Computed values

Q: What does RPBE give for S at the (10-12)[1-210] symmetric tilt grain boundary of hcp Ru (one solute atom per 0.69 nm²) (remark: only its sign in r2SCAN was checked against measurements)?
A: The ΔW_sep per solute atom (Rice-Wang), solute at the most stable site of either fracture surface, negative for embrittlement is -3.16 eV.

Task: estimate the r2SCAN+rVV10 with HSE06 band edges result for C_Sb in rhombohedral diantimony tritelluride [R-3m] (remark: an unsure finite-size correction; a charge may not be stable; such peaks were too low in GaN; this method missed its lab check on levels).
Answer: emission maximum assuming radiative hole capture by a center of charge -1 0.17 eV

Q: What does ωB97X-D3(BJ) give for gaseous PtH(OH)Cl2(CO)2?
A: The total dipole moment is 3.75 D.

Q: What does rev-vdW-DF2//r2SCAN+rVV10 give for GaN(0001) with 75% of the surface Ga atoms terminated by OH and 25% by H2O, after replacement of 1.0 OH/nm² with Cl (1.05 nm² cell) (remark: the polar slab has an unscreened field; the starting surface has a lower form)?
A: The vacuum level offset between the modified and unmodified surfaces (modified minus unmodified), referenced to the bulk-like region of the slab is 0.12 eV.

Task: estimate the HSE06-D3(BJ)//r2SCAN+rVV10 result for the reaction Cl* + H* → HCl(g) (recombinative desorption) at two neighbouring atoms of a step's edge (Ge-Cl and Ge-H) on Si(001)-(2×1) with SB steps lacking rebonded edge atoms and H passivation away from the reaction site (4.73 nm² cell) (remark: not checked against measurements; a state with two lone dangling bonds may have a lower, spin-polarized form; its electronic state is in doubt).
Answer: reaction energy with products at infinite separation 2.44 eV and energy cost of desorbing the gaseous product from the surface 0.30 eV

Q: What does non-spin-polarized r2SCAN+rVV10//rev-vdW-DF2 give for the dissociation of adsorbed SiICH2CHCH2 to adsorbed CH2CHCH2 and SiI on PtSi(011) (remark: the same calculation in rev-vdW-DF2 missed its lab check; these minima needn't be the lowest)?
A: The forward reaction barrier relative to the local minimum directly before the TS is 0.031 eV and the reverse barrier height measured from the first local minimum past the saddle point is 0.104 eV.

Q: What does r2SCAN+rVV10 give for O on an outer site of N in free-standing monolayer MoSi2N4 (remark: depends on the cell's size; such values missed their lab check)?
A: The (0/-) charge transition level above the VBM is 2.30 eV, the (0/-) charge transition level below the CBM is -0.40 eV and the (0/-1) charge transition level relative to the vacuum level is -3.17 eV.

Q: What does r2SCAN+rVV10 on rev-vdW-DF2 geometries give for an ordered monolayer of the thiol C18H38S (R-SH → RS* + H*, R = octadecyl, H* on a surface anion) on bare (101) surface of anatase TiO2 (3.45 molecules per nm², 2 per cell) (remark: this kind of calculation missed its lab check; such changes were mostly too negative; protons moved, so the layer isn't quite the equation's product)?
A: The surface-dipole contribution to the work function change on coating (vacuum-level step, no band bending) is -1.74 eV.

Q: What does r2SCAN-D4/SMD//B3LYP-D4 with no outer waters give for the aqueous conversion of [CeBr(H2O)8]²⁺ (tricapped trigonal prismatic, doublet) to [CeBr(H2O)6]²⁺ (pentagonal bipyramidal, doublet) (balanced by liquid water) (remark: not checked against measurements; Ce's f orbital was held fixed, which can move it by several kJ/mol)?
A: The standard-state Gibbs free energy change (25 °C) is 21.0 kJ/mol.

Task: estimate the transition-state theory on optB88-vdW//r2SCAN+rVV10 result for the reaction MoOF4 → MoF4* + O* at a full inhibitor layer of aniline (bound by aniline → C6H6N* + ½ H2; 2.6 per nm²) on bare Mo(110) slab (1.54 nm² cell, gas at 10 Pa) (remark: not checked against measurements; an unconfirmed saddle; each molecule is taken to wait as the bound ion; its electronic state is in doubt; the adsorbed precursor is ionized, so this holds only at about one per cell; the product can fall back, so it assumes a further step that takes 1 s; with estimated vibrations).
Answer: log10(r_net / s⁻¹) per site at 250 °C, competing reactions neglected -5.9, log10(r_net / s⁻¹) per site at 400 °C, competing reactions neglected -5.3 and log10(r_net / s⁻¹) per site at 550 °C, competing reactions neglected -6.6

Q: What does r2SCAN+rVV10 give for a substrate-free Hf0.5Zr0.5O2 film 6 cation layers thick, cut parallel to the (110) plane of the tetragonal P42/nmc crystal (indexed on a 3.6 × 3.6 × 5.2 Å cell, Hf and Zr in alternate planes, with 1 HF taken up on each face per 26 Å² cell) (remark: not checked against measurements; it may have no barrier to the lower form; only metastable)?
A: The ⟨dM–F⟩ for surface μ_2-F is 2.12 Å, the average Bader charge on surface F atoms bonded to 2 cations is -0.75 e, the ⟨dM–O⟩ for surface μ_2-O is 2.00 Å, the average Bader charge on surface O atoms bonded to 2 cations is -1.22 e, the ⟨dM–O⟩ for surface μ_3-O is 2.16 Å and the average Bader charge on surface O atoms bonded to 3 cations is -1.36 e.

Task: estimate the r2SCAN+rVV10 result for perovskite SrHfO3 with 1 Ta for Hf and 1 N for O in 8 formula units (lowest arrangement found, stress-free, space group P1) (remark: not checked against measurements).
Answer: calculated energy band gap 3.59 eV

Task: estimate the transition-state theory on rev-vdW-DF2//r2SCAN+rVV10 result for the reaction [C2H3O2]* + Ta(NMe2)5 → NMe2* + [C2H3O2]Ta(NMe2)4 (Ta(NMe2)5 = pentakis(dimethylamido)tantalum) at a full inhibitor layer of acetic acid (bound by AcOH + OH* → C2H3O2* + H2O; 0.7 per nm²) on SiOCH, modeled as methylated amorphous SiO2 with 2.8 Si-CH3 and 1.4 OH per nm² (1.45 nm² cell, gas at 10 Pa) (remark: not checked against measurements; one patch of a glass that a learned potential made; the slab may have a lower form; with estimated vibrations).
Answer: log10(r_net / s⁻¹) per site at 150 °C, competing reactions neglected -21.4, log10(r_net / s⁻¹) per site at 250 °C, competing reactions neglected -17.7 and log10(r_net / s⁻¹) per site at 350 °C, competing reactions neglected -15.1

Q: What does r2SCAN+rVV10 give for anatase TiO2 ((001) film clamped to the lattice of SrVO3, space group I41/amd) (remark: not checked against measurements)?
A: The E(strained) − E(stress-free) is 8.9 meV per formula unit, the average biaxial stress (+ tensile, − compressive) is 3.6 GPa and the in-plane biaxial strain (tensile positive) is 1.15 %.

Task: estimate the r2SCAN-D4/SMD//B3LYP-D4 result for Si(OSiH3)3–OSiH3 + H2O (aqueous Si–O cleavage, SiO2 cluster model) (3 further explicit waters, in pure water, associative path) (remark: this method missed its lab check; in ωB97M-V/SMD it lies below a neighboring minimum, so is no barrier from that side).
Answer: G(TS1) − G(separated reactants) for Si–O formation at 25 °C 59.1 kJ/mol, relative Gibbs energy of TS2 (hydrogen transfer, 25 °C, separated reactants as zero) 73.1 kJ/mol and ΔG(isolated reactants → TS3) at 25 °C with Si-O bond breaking and H transfer in TS3 70.5 kJ/mol

Task: estimate the PBEsol ΔSCF on r2SCAN geometries result for the H_i–H_i complex in cuprite (red copper oxide) (charge 0, atom: O with 1 H at 0.98 Å and 2 Cu at 1.81 to 1.90 Å, 1.0 Å from the defect) (remark: such values missed their lab check).
Answer: O 1s core-level binding energy shift from the defect-free crystal 0.19 eV

Q: What does PBE0-D3(BJ)//ωB97X-D3(BJ) give for the dipolar dissociation (DD) channel e⁻ + CF3SH → [SH]⁻ + [CF3]⁺ + e⁻ (gas phase) (parent molecule: trifluoromethanethiol) (remark: not checked against measurements)?
A: The Eth (thermochemical, 0 K) is 10.06 eV.

Task: estimate the harmonic transition-state theory on rev-vdW-DF2 result for the reaction Ta(Cp)* → Ta* + (Cp)* on Al-terminated Al3Ta(110) (remark: this method missed its lab check on barriers).
Answer: lg(k_fwd/s⁻¹) at 200 °C -14.4, lg(k_fwd/s⁻¹) at 300 °C -9.6, lg(k_fwd/s⁻¹) at 400 °C -6.2 and 300 °C reverse rate constant per site at unit coverages, log10(k/s⁻¹) 8.1

Task: estimate the PBEsol result for V_O in bixbyite diindium trioxide (charge +2) (remark: a lower structure may have been missed; this charge state may not be the stable one).
Answer: separation between the vacancy site and its nearest In neighbour 2.32 Å, vacancy–In distance (2nd to 3rd nearest In atoms) 2.38 Å, vacancy–In distance (4th nearest In atom) 2.48 Å, separation between the vacancy site and its nearest O neighbour 2.56 Å, d(vacancy–O) for the 2nd nearest O 2.62 Å and separation between the vacant lattice site and its 3rd nearest oxygen atom 2.66 Å

Task: estimate the r2SCAN+rVV10 result for one HCl molecule in amorphous C96H54 (a-C:H, [H] = 36 at.%) (at one cell's lowest site, centred 2.36 Å from the nearest atom of the undisturbed glass, closest contact H to H 2.07 Å) (remark: not checked against measurements; the glass is a bond-switching model; for the intact gas, which may also react with the glass).
Answer: insertion energy (from the gas phase, negative when bound) 0.15 eV and E_sol(with ZPE) − E_sol(without ZPE) 0.06 eV

Task: estimate the rev-vdW-DF2 result for splitting of chemisorbed CH3CHCH2 into adsorbed CH3CHCH and a hydrogen adatom on Si-terminated Mo3Si(110).
Answer: carbon-hydrogen distance in the activated complex (bond being broken) 1.42 Å, rigid-slab imaginary frequency at the first-order saddle point, given as a positive number 743 cm^-1, q_Bader(ads) at the TS -0.97 e and zero-point energy correction to the forward activation energy -0.13 eV

Q: What does ωB97X-D3(BJ) give for the gas-phase reaction Si(CH3)3(N(CH3)2) + Si(O)(OSiH3)3 → Si(CH2)(CH3)2(N(CH3)2) + Si(OH)(OSiH3)3 (second reactant: a molecular model of a non-bridging oxygen, which is an Si-O radical; surface modeled: silica)?
A: The entropy change of the reaction at 298 K and 1 bar is -1.9 J/(mol K) and the reaction zero-point energy change ΔE_ZPE is -4.5 kJ/mol.

Task: estimate the HISS result for V_Al in wurtzite aluminium nitride [P63mc] (net spin 1 μB at charge -2 and 0 μB at charge -3, in a metastable form at charge -2) (remark: such values missed their lab check).
Answer: vertical PL energy, conduction band electron captured by the defect at q = -2 2.35 eV, vertical optical ionization energy, electron to the conduction band, initial charge state -3 4.18 eV, vertical emission energy for radiative hole capture at charge state -3 2.44 eV and vertical optical transition energy for hole ionization at q = -2 4.26 eV

Task: estimate the HSE06 result for an O vacancy holding two H in amorphous In-Ga oxide (In:Ga = 3:1) (Fermi level at the conduction band minimum, against ½O2 and ½H2) (remark: a learned potential made the glass; not checked against measurements).
Answer: standard deviation of the site-dependent formation energy for the charge state q = +2 0.50 eV and standard deviation of the site-dependent formation energy for the charge state q = 0 0.27 eV